First-principles data

Y<sub>2</sub>BiIrO<sub>8</sub> (space group Cmmm) was studied in r²SCAN, where its largest spin moment within a sphere equals 0.81 μB.
Within r²SCAN, Hf<sub>3</sub>Al<sub>2</sub> (space group P4<sub>2</sub>/mnm) is found to have a states at the Fermi level of 0.92 per eV per atom.
K<sub>3</sub>Y<sub>2</sub>SbTe<sub>6</sub> (space group C2/m) was studied in r²SCAN+rVV10, where its formation energy equals -1.31 eV/atom.
Within r²SCAN+rVV10, C<sub>7</sub>H<sub>6</sub>ClN<sub>5</sub> (space group P2<sub>1</sub>/c) is found to have a volume of 10.7 Å³/atom.